{"formula": "CaZnSbH", "sg": "R-3m", "xc": "DFT-PBEsol", "hole effective mass (harmonic mean over directions) [m_0]": 0.158, "isotropic shear modulus μ (Hill approximation) [GPa]": 32.78, "isotropic Young's modulus in the Voigt–Reuss–Hill (VRH) scheme [GPa]": 80.42, "second-order elastic constant C11 [GPa]": 102.2, "second-order elastic constant C12 [GPa]": 31.14}